Calculated properties

compound & space group & case & functional & remark & result \\
\hline
one Bi atom on free-standing monolayer 1H-WS2 with two neighbouring empty S columns & - & - & r2SCAN+rVV10 & this method missed its lab check; a lower state that displaces an atom of the sheet isn't counted & E_b at the lowest-energy site, relative to the free atom (positive = bound) 2.77 eV; energy relative to bulk Bi at its deepest site -0.22 eV; energy at the most stable site relative to an adatom on the pristine sheet -2.50 eV \\
copper & Fm-3m & Mo_Cu–Cl_Cu defect pair, supercell size 108 sites, actual separation 4.92 Å, lattice-site separation 5.05 Å, 1 shared neighboring host atom & RPBE on rescaled r2SCAN geometries & the same calculation in r2SCAN missed its lab check on indium's pairs in Cu and Ag & E_b (positive if bound) 0.097 eV \\
one Au atom on free-standing pristine monolayer 1H-MoS2, at 2% biaxial tension & - & - & rev-vdW-DF2 on r2SCAN+rVV10 geometries & the same calculation in r2SCAN+rVV10 missed its lab check & E_b at the lowest-energy site, relative to the free atom (positive = bound) 0.92 eV; transition-state energy for penetration relative to the free atom 3.72 eV \\
Au (single atom) / free-standing 1L h-BN with tetravacancy (1 B + 3 adjacent atoms missing) & - & - & r2SCAN+rVV10 & this method missed its lab check & E_b at the lowest-energy site, relative to the free atom (positive = bound) 2.22 eV; transition-state energy for penetration relative to the free atom -2.10 eV; energy relative to bulk Au at its deepest site 1.60 eV; E_TS for penetration vs. bulk Au 1.72 eV; energy at the most stable site relative to an adatom on the pristine sheet -1.68 eV; transition-state energy for passing through the sheet, relative to an adatom on the pristine sheet -1.56 eV \\
isolated Au atom on a suspended pristine 1H-WSe2 monolayer & - & - & r2SCAN+rVV10 & this method missed its lab check & E_b at the lowest-energy site, relative to the free atom (positive = bound) 0.95 eV; transition-state energy for penetration relative to the free atom 3.38 eV; energy relative to bulk Au at its deepest site 2.87 eV; E_TS for penetration vs. bulk Au 7.20 eV \\
single S atom interacting with a perfect free-standing monolayer of 1H-WS2 & - & - & HSE06-D3(BJ) on r2SCAN+rVV10 geometries & barely checked against measurements & binding energy E_b at the lowest-energy site (with respect to the isolated atom, positive for binding) 1.93 eV \\
one Pt atom on free-standing monolayer GaSe with one Se vacancy in the upper face & - & - & RPBE on r2SCAN+rVV10 geometries & the same calculation in r2SCAN+rVV10 missed its lab check & E_b at the lowest-energy site, relative to the free atom (positive = bound) 6.13 eV \\
one vanadium atom on free-standing monolayer 1H-MoS2 with a vacancy of one molybdenum and three of its sulfur neighbours (cut from the upper face) & - & - & r2SCAN+rVV10 & this method missed its lab check & E_b at the lowest-energy site, relative to the free atom (positive = bound) 6.40 eV; energy relative to bulk V at its deepest site -1.49 eV; energy at the most stable site relative to an adatom on the pristine sheet -3.96 eV \\